Within transition-state theory on optB88-vdW//r2SCAN+rVV10, the reaction O-[C3H9Si]* + Ir(acac)3 → O-Ir(acac)2* + [C3H9Si]acac (Ir(acac)3 = tris(acetylacetonato)iridium) at a full inhibitor layer of (dimethylamino)trimethylsilane (bound by SiMe3(NMe2) + H* → SiC3H9* + C2H7N; 0.7 per nm²) on model SiOCH: methylated a-SiO2, 2.8 Si-CH3 nm⁻², 1.4 OH nm⁻² (surface cell area 1.45 nm², p = 10 Pa) (remark: not checked against measurements; crowded by its periodic images; from a constrained structure, not a true saddle; one patch of a glass that a learned potential made; the slab may have a lower form; with estimated vibrations) is found to have a log10 of the first-order rate constant for reaction of the adsorbed species, in s⁻¹, at 250 °C of -30.7.